| crystal | space group | case | experiment | method | remark | result |
|---|---|---|---|---|---|---|
| Ga3TiO6 | R3, No. 146 | - | - | optB88-vdW | - | near-Fermi-level density of states (DOS, window half-width ≈ 0.4 eV) 0.317 states/eV per atom; spin polarization near EF 89.94 %; largest local magnetic moment (spin contribution) 0.777 μ_B |
| TiSe | Pnma, No. 62 | point defect Se_i[0], 32-site supercell | - | GFN1-xTB (tight binding) | doubtful: it relaxed to a cell whose proportions differ from the given one's by over 8% | near-Fermi-level density of states (DOS, window half-width ≈ 0.4 eV) 2.816 states/eV per atom |
| zinc blende SnGe | - | point defect P_Ge, 12.5% P substitution | - | PBE+D3 | - | near-Fermi-level density of states (DOS, window half-width ≈ 0.4 eV) 0.169 states/eV per atom |
| InSb-I(110) slab | - | t_film = 11.7 Å | electron affinity 4.59 eV (single crystal, (110) face, photoelectric threshold minus gap) | WC | - | CBM depth below vacuum 4.1 eV |